Calculated properties

With r2SCAN on r2SCAN+rVV10 geometries, we obtain for a surface W atom (bonded to 10 W, and to Br of the adsorbate; level with the adsorbate-free surface's top heavy atom; one of 4 alike) beside reacted TiBr4 (split into Br2Ti (on W) and 2 × Br (on W)) on pristine W(110) (surface concentration Γ = 0.88 nm⁻²) (remark: other products may be lower) a ground-state Bader charge of W of 0.08 e and a final-state Bader charge of W, including the core-hole charge of -0.49 e.

Calculations on a surface O atom (bonded to H and Hf, and to Zr of the adsorbate; 0.1 Å below the adsorbate-free surface's top heavy atom; one of 2 alike) beside the adsorbed product of the step O-H* + ZrCp(NMe2)3 → O-Zr(C5H5)(NMe2)2* + HNMe2 on hydroxyl-covered m-HfO2(-111) with terminal OH at 2.3/nm², bridging OH at 2.3/nm² and H2O at 2.3/nm² (surface concentration Γ = 0.76 nm⁻²) with HSE06 ΔSCF on r2SCAN+rVV10 geometries (remark: its lab check passed, but had no case like this; the product may have lower forms) yield an O 1s binding energy (referenced to the vacuum level of the adsorbate-free surface, calibrated to one measured line) of 535.77 eV and an O 1s chemical shift referenced to the substrate's own O 1s line of 1.05 eV.

Calculations on the gas-phase protolysis Ti(N(CH3)2)3Cp + HCOOH → Ti(N(CH3)2)2(HCOO)Cp + HN(CH3)2 with transition-state theory with Eckart tunneling on PBE0-D3(BJ)//ωB97X-D3(BJ) (remark: the same calculation in ωB97M-V missed its lab check on rates; a lower saddle may exist; overstated, as the saddle lies below the reactants) yield a common logarithm of the high-pressure limiting rate coefficient in cm³ molecule⁻¹ s⁻¹ at 100 °C of -9.9, a common logarithm of the high-pressure limiting rate coefficient in cm³ molecule⁻¹ s⁻¹ at 200 °C of -11.1, a common logarithm of the high-pressure limiting rate coefficient in cm³ molecule⁻¹ s⁻¹ at 300 °C of -12.0 and a common logarithm of the high-pressure limiting rate coefficient in cm³ molecule⁻¹ s⁻¹ at 400 °C of -12.6.

With RPBE ΔSCF on r2SCAN+rVV10 geometries, we obtain for an O atom (bonded to 3 Al of the surface) of reacted CO2 (split into O (on Al) and CO (on Al)) on pristine Al(111) (surface concentration Γ = 0.91 nm⁻²) (remark: not checked against measurements; other products may be lower) an O 1s BE shift (after adding the work function of the surface without adsorbates, reference: O attached to C in CO2 vapor) of -6.47 eV.